Computed values

HSE06 gives Sc on Mg's site next to interstitial H in MgO (space group Fm-3m) (charge +1, spin 1/2, about C3v symmetry, nucleus: H with 4 O at 1.74 to 1.98 Å, 3 Mg at 1.88 Å and 1 Sc at 1.93 Å, part of the defect and with the most spin) (remark: this charge is never the stable one) an isotropic ¹H hyperfine coupling a of 1069 MHz, an axial ¹H hyperfine coupling b (A∥ = a + 2b) of 2.34 MHz, a net spin on the atom (in its Voronoi cell) of 0.458 electrons, a net s spin on the atom (in its PAW sphere) of 0.273 electrons and a net p spin on the atom (in its PAW sphere) of 0.002 electrons.

HSE06 predicts that In on Hf's site next to interstitial H in monoclinic HfO2 (space group P21/c) (charge -1, spin 1/2, about C1 symmetry, nucleus: H with 1 O at 0.98 Å and 1 Hf at 2.38 Å, part of the defect, 2.38 Å from the atom with the most spin) (remark: this charge is never the stable one) has an isotropic ¹H hyperfine coupling a of 7.43 MHz, an axial ¹H hyperfine coupling b (A∥ = a + 2b) of 2.01 MHz, a net spin on the atom (in its Voronoi cell) of 0.011 electrons and a net s spin on the atom (in its PAW sphere) of 0.002 electrons.

DD-PBE0 on HSE06 geometries predicts that the H-Hf pair (Hᵢ–Hf_Al) in corundum (alumina) (charge +1, spin 1/2, about C1 symmetry, nucleus: H with 2 O at 1.78 to 2.03 Å, 1 Hf at 1.92 Å and 1 Al at 1.93 Å, part of the defect and with the most spin) (remark: this charge is never the stable one) has an isotropic ¹H hyperfine coupling a of 1214 MHz, an axial ¹H hyperfine coupling b (A∥ = a + 2b) of 13.1 MHz and a net spin on the atom (in its Voronoi cell) of 0.593 electrons.

r²SCAN on HSE06 geometries gives the H-Al pair (Hᵢ–Al_Si) in ZrSiO₄ (zirconium silicate) (space group I4₁/amd) (charge -1, spin 1/2, about C1 symmetry, nucleus: H with 1 O at 0.98 Å and 1 Zr at 2.49 Å, part of the defect, 2.49 Å from the atom with the most spin) (remark: this charge is never the stable one) an isotropic ¹H hyperfine coupling a of 12.3 MHz, an axial ¹H hyperfine coupling b (A∥ = a + 2b) of 4.00 MHz and a net spin on the atom (in its Voronoi cell) of 0.017 electrons.

HSE06 gives the H-Hf pair (Hᵢ–Hf_Y) in C-type yttrium oxide (charge +1, spin 1/2, on the Y site with 6 O at a mean 2.28 Å, about C1 symmetry, nucleus: H with 6 O at 2.38 to 2.59 Å and 4 Y at 2.41 to 2.49 Å, part of the defect and with the most spin) (remark: this charge is never the stable one) an isotropic ¹H hyperfine coupling a of 1124 MHz, an axial ¹H hyperfine coupling b (A∥ = a + 2b) of 1.09 MHz, a net spin on the atom (in its Voronoi cell) of 0.624 electrons and a net s spin on the atom (in its PAW sphere) of 0.301 electrons.

DD-PBE0 on HSE06 geometries gives the H-Zn pair (Hᵢ–Zn_Ga) in GaP (gallium phosphide) (charge -1, spin 1/2, about Cs symmetry, nucleus: H with 1 P at 1.51 Å, part of the defect, 4.08 Å from the atom with the most spin) (remark: this charge is never the stable one) an isotropic ¹H hyperfine coupling a of 377 MHz, an axial ¹H hyperfine coupling b (A∥ = a + 2b) of 0.86 MHz and a net spin on the atom (in its Voronoi cell) of 0.195 electrons.